Calculated properties

When Pm-3m Ca3BiN(110) covered by P4/mbm Nb3Si2(110) is calculated with r²SCAN+rVV10 with HSE06 band edges (remark: this method failed a lab check: a barrier's change between two metals on one substrate), the p-type SBH is 0.02 eV.
When the SiO2/Si(001) interface, graded model is calculated with r²SCAN with HSE06 band edges (remark: the glass was annealed by switching bonds; this method missed its lab check), the hole injection barrier is 3.53 eV and the internal photoemission threshold is 3.64 eV.